DFT results

Calculations on ZrSiO4 [P2] with DFT (r2SCAN) (remark: doubtful: it includes the strain energy of another functional's geometry) yield an E_f of -3.2 eV/atom. In experiments on ZrSiO4 (phase not stated), the formation enthalpy is -2036 kJ/mol (298 K).
Calculations on LiCu2Sn [P63/mmc] with DFT-PBE yield an E_f of -0.2 eV/atom.
Calculations on gamma-P3N5 [Imm2] with LAK (remark: doubtful: it includes the strain energy of another functional's geometry) yield an E_f of -0.4 eV/atom. Experimentally, P3N5 (phase not stated) has a formation enthalpy of -298 kJ/mol, or -0.386 eV/atom.
With DFT-PBEsol, we obtain for a two-dimensional (2D) nanosheet of Al3Ga5Te4Se2S2 an E_f of -0.5 eV/atom.
With PBE+D3(BJ), we obtain for ε-InSe [P-6m2] an E_f of -0.5 eV/atom. As measured, InSe (phase not stated) has a formation enthalpy of -118 kJ/mol (powder, 298.15 K, uncertainty 13 kJ/mol, auxiliary data not documented, oxygen combustion calorimetry).
Calculations on TiNbB4 [Immm] with DFT-PBE yield an E_f of -0.9 eV/atom.
With DFT-PBE, we obtain for CaCd3Si [P4/nmm] (remark: doubtful: it includes the strain energy of another functional's geometry) an E_f of -0.1 eV/atom.
Calculations on KLaC2O6 [Pmn21] with DFT-PBEsol yield an E_f of -2.2 eV/atom.